P at film void site 2 (neighbors Ti ×1, Si ×4) in a-Ti0.50Si0.50/Si contact stack sample #1 | a tunnelling model on HSE06+SOC | log10(contact resistivity in ohm-cm²): -9.15